DFT results

With r²SCAN on HSE06 geometries, we obtain for the Zr_Hf–Cuᵢ pair in m-HfO₂ (charge +2, spin 1/2, about C1 symmetry, nucleus: O with 1 Cu at 1.91 Å, 2 Hf at 2.15 to 2.18 Å and 1 Zr at 2.23 Å, 1.91 Å from the atom with the most spin) (remark: the sign means little, as η is near 1) a nuclear quadrupole coupling constant of ¹⁷O of -3.49 MHz.
With r²SCAN on HSE06 geometries, we obtain for Tc on the Ga site in monoclinic gallium oxide (charge +2, spin 1, on the Ga site with 6 O at a mean 2.00 Å, about C1 symmetry, nucleus: O with 2 Ga at 1.87 to 2.02 Å and 1 Tc at 1.95 Å, 1.95 Å from the atom with the most spin) a nuclear quadrupole coupling constant of ¹⁷O of 4.55 MHz and a site spin magnetisation (Voronoi-cell integration) of 0.143 electrons.